* monoclinic HfO2, gold-for-hafnium substitution, net spin 0 μB at charge -1 and 1 μB at charge -2: HISS + one-dimensional multiphonon theory with HSE06 coupling (remark: other routes probably dominate; depends on where the coupling is taken; such values missed their lab check badly, and real capture can be far faster) electron trapping cross-section at 300 K, direct multiphonon mechanism, trap charge -1 before capture 8.6e-21 cm²
* HfF4(100) carrying one additional HfF4 formula unit, reaction Hf(NH3)* + 4 F* → HfF4(NH3)(g) at the added Hf atom (originally bonded to 6 F), 1.52 nm² cell: r²SCAN+rVV10 (remark: not checked against measurements) etch product desorption energy 2.74 eV
* TiN (Fm-3m), W_Ti at the unstable stacking fault along the 1/2[1-10] slip path on (110): RPBE on r²SCAN geometries (remark: not checked against measurements) segregation energy at the site closest to the fault plane (negative = bound) -0.406 eV
* the aqueous reaction H3PO4 + Sn(OH)3(OIn(OH)2(H2O)) → P(O)(OH)2(OIn(OH)2(H2O)) + Sn(OH)4, undissociated molecules at 1 mol/L in pure water, no explicit solvent: DLPNO-CCSD(T)/CBS//B3LYP-D4 plus ωB97M-V/SMD solvation (remark: checked against only a few measurements) ΔG_rxn at 25 °C -40.7 kJ/mol
* clean (0001) surface of ruthenium, band of the B-F stretch of F bonded to B (one mode per cell) at the reacting site before the step F* + BF2* → BF3 (earlier: BF3 dissociates at its bond to F), 1.0 nm² cell: r²SCAN+rVV10 average length of the stretching bonds 1.319 Å, longitudinal Cartesian force constant between the bonded atoms 34.2 eV/Å²
* amorphous In-Zn oxide (In:Zn = 1:5), O atom (bonded to 4 Zn; 3.77 Å from the defect) at interstitial H (charge +1; as a hydroxyl; nearest metals Zn at 2.3 Å, Zn at 2.4 Å, Zn at 2.4 Å, Zn at 2.5 Å and Zn at 2.9 Å): LAK on r²SCAN geometries (remark: such values missed their lab check; a learned potential made the glass; includes a lasting rearrangement of the glass) ¹⁷O quadrupolar coupling constant C_Q 3.24 MHz
* gaseous SiBr, name: bromosilylidyne radical: r²SCAN-D4//ωB97X-D3(BJ) AIE 7.42 eV
* isolated system of one neutral selenium atom and one neutral tantalum atom, lowest electronic state found, spin-unrestricted: scalar-relativistic LDA (remark: unlike r2SCAN's) twice the total spin projection (2S_z) at 1.4 Å 1
* MnP-structured PdSi(010) with 1 F adatom/cell, 137 Å² surface cell: LAK + Boltzmann transport (remark: the same calculation in r2SCAN missed its lab check on pure metals) 1 - p (0 for a specular surface) 0.655, surface-scattering contribution to the resistivity–thickness product per surface, thick-film limit, averaged over current directions 14.83 μΩ cm nm, thickness-normalized surface resistivity contribution, Δρ·t per surface, thick film, [100] current direction 12.07 μΩ cm nm, thickness-normalized surface resistivity contribution, Δρ·t per surface, thick film, [001] current direction 17.58 μΩ cm nm, diffuse electron scattering cross section per defect 23.0 Å², Δ(ρt) relative to the clean surface, per defect per nm² 5.20 μΩ cm nm
* ordered Sc0.125Al0.875N (Cm), rhenium-for-scandium substitution, an ordered alloy: DFT-HSE06 nearest-neighbour Re–N distance, charge state +1 1.89 Å, displacement of Re from the lattice site in charge state +1 0.23 Å, nearest-neighbour Re–N distance, charge state 0 1.97 Å, displacement of Re from the lattice site in charge state 0 0.37 Å, nearest-neighbour Re–N distance, charge state -1 2.07 Å, displacement of Re from the lattice site in charge state -1 0.22 Å
* Si(NH2)3-NHSi(OH)3 + H3PO4 reaction in water (Si–N bond breaking, silicon nitride cluster model), 3 further explicit waters, etchant at 1 mol/L, an alternative to the lowest path found, associative path: r²SCAN-D4/SMD//B3LYP-D4 (remark: this method missed its lab check; ωB97M-V's Si-N barriers are far below those from measured etch rates) largest free energy barrier at 25 °C measured from the reactants or any preceding minimum 45.9 kJ/mol
* near-interface trivalent silicon (two Si back bonds, one O back bond), HfO2/SiO2 bilayer on Si(001), 0.6 Å into the Si from interface 1, the upper (001) face of Si against SiO2, total charge 0, reaction: Si-H → bare Si + H in a nearby bond: r²SCAN + transition-state theory with a kT/h prefactor (remark: one path at one site in one model; the same calculation in HSE06 missed its lab check) log₁₀ of the forward reaction rate (s⁻¹) including zero-point energy at 125 °C -24.4, log₁₀ of the forward reaction rate (s⁻¹) including zero-point energy at 400 °C -8.9
* InGaZnO4 (P2/m), phosphorus-for-oxygen substitution, with its cations ordered, on the O site with 3 In + 1 Zn neighbours at a mean 2.12 Å, net spin 0 μB at charge +7 and 1 μB at charge +6, in a metastable form at charge +7: DFT-r2SCAN (remark: it has rearranged away from the named sites; one charge is never the lowest (negative U); an unsure charge correction; one charge would lose its carrier to a band; such values missed their lab check) ΔE_rel at q = +7, initial geometry q = +6 1.13 eV
* Ir(CH3C(O)CC(CH3)O)(CO)2 adsorbed on the Ir(111) surface: r²SCAN+rVV10//rev-vdW-DF2 (remark: the same calculation in rev-vdW-DF2 missed its lab check) formation energy (reference phases: Ir(s), CH4(g), H2O(g), H2(g)) 7.74 eV
* antipolar orthorhombic (Pbca) Hf0.5Zr0.5O2 with Ca on 6.25% of the cation sites and W on 6.25% of the cation sites, stress-free, one quasi-random Hf14Zr14Ca2W2O64 cell: HSE06 on r²SCAN+rVV10 geometries (remark: not checked against measurements) calculated E_gap (counting any defect levels) 3.95 eV
* wurtzite GaN with B on 2.08% of the cation sites, stress-free, one quasi-random Ga47BN48 cell: r²SCAN+rVV10 CN_eff(Ga) 4.0, average length of bonds to Ga 1.942 Å, CN_eff(B) 4.0, average length of bonds to B 1.660 Å, CN_eff(N) 3.9, average length of bonds to N 1.930 Å
* bare TiSi2 (C54) (001), reaction [C2H5O]* + MoO2Cl2 → Cl* + [C2H5O]MoO2Cl at a full inhibitor layer of ethanol (bound by EtOH → C2H5O* + H*; 5.1 per nm²), 1.57 nm² cell, gas at 10 Pa: transition-state theory on r²SCAN+rVV10 (remark: not checked against measurements; from a constrained structure, not a true saddle; other bonds change too; the slab has a lower form; the top may be a constrained point on the way into the layer; with estimated vibrations) base-10 logarithm of the per-site net rate in s⁻¹ at 250 °C, assuming no competing reactions 1.0, base-10 logarithm of the per-site net rate in s⁻¹ at 400 °C, assuming no competing reactions 0.6, base-10 logarithm of the per-site net rate in s⁻¹ at 550 °C, assuming no competing reactions 0.4
* amorphous indium zinc oxide (In:Zn = 2:1 in atomic ratio) with interstitial chlorine, mean over sites, Fermi level at the conduction band minimum, against ½Cl2: HISS (remark: a learned potential made the glass; not checked against measurements) formation energy in charge state -1 -0.99 eV
* tetragonal (P42/nmc) Hf0.5Zr0.5O2 with Ca on 6.25% of the cation sites and compensating vacancies on 3.12% of the O sites, clamped to the polar phase's (111) plane at 0% biaxial strain, in its own lowest orientation, one quasi-random Hf15Zr15Ca2O62 cell: HSE06 on r²SCAN+rVV10 geometries (remark: not checked against measurements; the tetragonal cell is distorted, and is tetragonal only on average) calculated E_gap (counting any defect levels) 5.59 eV
* the gas-phase dissociative electron attachment e⁻ + SiMe2(SiMe3) → SiMe2⁻ + SiMe3: PBE0-D3(BJ)//ωB97X-D3(BJ) (remark: not checked against measurements) thermochemical reaction threshold ΔE(0 K) 1.97 eV
* aqueous-phase H2O2 oxidation of the Si-Si bond in a Si(SiH3)(SnH3)(OH)-SiH3 cluster representing SiGeSn, 3 further explicit waters, etchant at 1 mol/L, one-step oxidation: ωB97M-V/SMD//B3LYP-D4 (remark: this method missed its lab check; probably too high, as this functional overestimates saddles with a long O-O bond) Gibbs energy of the transition state relative to the separated reactants (2 Si-O bonds form, Si-Si breaks, O-O breaks and 4 H transfers, 25 °C) 140.0 kJ/mol
* alpha-Ga2O3 (R-3c), bismuth-for-gallium substitution: r²SCAN with HSE06 band edges (remark: spin-orbit coupling matters here, and is left out; a charge may not be stable; the host's gap may be too narrow) ε(2+/+) − Ev 2.25 eV, Ec − ε(2+/+) 2.39 eV, ε(+/0) − Ev 2.46 eV, Ec − ε(+/0) 2.18 eV
* gas-phase reaction FeCpEt(CO)2 → FeCpEt(CO) + CO: a collision-limit estimate on CCSD(T)//PBE0-D3(BJ) (remark: not checked against measurements; a ground state's spin is unsure; a large T1 diagnostic) upper-bound log10 k(p→∞) at 200 °C, with k in s⁻¹ 4.0, upper-bound log10 k(p→∞) at 300 °C, with k in s⁻¹ 6.4, upper-bound log10 k(p→∞) at 400 °C, with k in s⁻¹ 8.0
* the gas-phase ion-pair formation e⁻ + CoCl2(tmeda) → CoCl(tmeda)⁺ + Cl⁻ + e⁻, tmeda: tetramethylethylenediamine: PBE0-D3(BJ)//ωB97X-D3(BJ) (remark: not checked against measurements) thermochemical reaction threshold ΔE(0 K) 6.19 eV